Computed values

With RPBE//rev-vdW-DF2, we obtain for the reaction SiCl3* → SiCl2* + Cl* on Ru/Si-terminated CsCl-type RuSi(110) (remark: the saddle is mainly another motion than the bond's breaking) an energy barrier for the surface reaction from the adsorbed initial state of 0.81 eV. Calculations on the reaction Al(dmap)I* → Al(dmap)* + I* on Al-terminated θ-CuAl2(001) (dmap: 1-dimethylamino-2-propoxide) with rev-vdW-DF2 (remark: this method missed its lab check; the top lies below the separated reactants or products) yield an energy barrier for the surface reaction from the adsorbed initial state of 0.28 eV. Calculations on the reaction chain-C6* → CCCC* + C2* on Al-terminated γ-TiAl(110) (chain-C6: a chain of bare carbon atoms) with RPBE//rev-vdW-DF2 yield an energy barrier for the surface reaction from the adsorbed initial state of 1.15 eV. With optB88-vdW//rev-vdW-DF2, we obtain for H atom transfer from adsorbed NH₂ to the Si-terminated (112) surface of tetragonal MoSi₂, leaving NH* (remark: the same calculation in rev-vdW-DF2 missed its lab check) an energy barrier for the surface reaction from the adsorbed initial state of 1.73 eV. Calculations on splitting of BHOC(CH₃)(CHC(CH₃)(O))* on Rh(111) into co-product adsorbates acetylacetonate (acac*) and BH* (acac: acetylacetonate) with r2SCAN+rVV10//rev-vdW-DF2 (remark: the same calculation in rev-vdW-DF2 missed its lab check; the slab's lower magnetic state isn't used) yield an energy barrier for the surface reaction from the adsorbed initial state of 1.30 eV. With optB88-vdW//rev-vdW-DF2, we obtain for the reaction acac* → CH3C(O)CHC(CH2)O* + H* on Ru(0001) (acac: acetylacetonate) (remark: the same calculation in rev-vdW-DF2 missed its lab check) an energy barrier for the surface reaction from the adsorbed initial state of 0.34 eV. Calculations on scission of surface-bound COH into surface-bound OH and a carbon adatom on Pt(111) with r2SCAN+rVV10//rev-vdW-DF2 (remark: the same calculation in rev-vdW-DF2 missed its lab check) yield an energy barrier for the surface reaction from the adsorbed initial state of 1.95 eV. Calculations on *Ta(CH₃)₃ → *Ta(CH₃)₂ + *CH₃ on the Al-terminated (110) facet of Al₃Ta with optB88-vdW//rev-vdW-DF2 (remark: the same calculation in rev-vdW-DF2 missed its lab check; the saddle has no imaginary mode on a rigid slab) yield an energy barrier for the surface reaction from the adsorbed initial state of 0.59 eV. With RPBE//rev-vdW-DF2, we obtain for PF_ads → F_ads + P_ads on NiSi(111), Ni/Si-terminated an energy barrier for the surface reaction from the adsorbed initial state of 0.50 eV. With RPBE//rev-vdW-DF2, we obtain for SiFCH₃(ads) → SiCH₃(ads) + F(ads) on the W(110) surface an energy barrier for the surface reaction from the adsorbed initial state of 0.05 eV. With r2SCAN+rVV10//rev-vdW-DF2, we obtain for breakdown of CH₃C(O)₂CHC(CH₃)O already adsorbed on molybdenum (321) into CH₃C(CH)O* and CH₃C(O)O* (remark: the same calculation in rev-vdW-DF2 missed its lab check) an energy barrier for the surface reaction from the adsorbed initial state of 0.47 eV. With rev-vdW-DF2, we obtain for CH₃N(CH₃)CHC(CH₂)O(ads) → CH₃N(CH₂)CHC(CH₂)O(ads) + H(ads) on the Cu(111) surface (remark: this method missed its lab check) an energy barrier for the surface reaction from the adsorbed initial state of 0.79 eV. With RPBE//rev-vdW-DF2, we obtain for the reaction Ti(Cp)* → Ti* + (Cp)* on Si-terminated C54-TiSi2(111) an energy barrier for the surface reaction from the adsorbed initial state of 2.38 eV. Calculations on the reaction Al(iPr-amd)Cl* → Al(iPr-amd)* + Cl* on Al/Co-terminated CoAl(110) (iPr-amd: N,N'-diisopropylacetamidinate) with RPBE//rev-vdW-DF2 (remark: the program warned about an electronic state) yield an energy barrier for the surface reaction from the adsorbed initial state of 0.22 eV. Calculations on loss of one F atom from adsorbed SiF₃CH₃ to the surface, forming SiF₂CH₃* and F*, on Si-terminated Mo₃Si(110) with optB88-vdW//rev-vdW-DF2 (remark: the same calculation in rev-vdW-DF2 missed its lab check) yield an energy barrier for the surface reaction from the adsorbed initial state of 0.93 eV and an energy of the activated complex relative to the reactant in the gas phase of 0.52 eV. Calculations on breakdown of CHCHC already adsorbed on iridium (111) into CHC* and CH* with rev-vdW-DF2 (remark: this method missed its lab check) yield an energy barrier for the surface reaction from the adsorbed initial state of 1.27 eV.